Calculated properties

Task: estimate the DFT (r2SCAN) result for TaNb9 (101) (space group P4/mmm) (9.6 Å film).
Answer: vacuum work function 3.54 eV

Q: What does r²SCAN+SOC give for HfTi2Si2 (100) (space group P4/mbm) (3.4 Å film)?
A: The surface formation energy is 2.57 J/m2.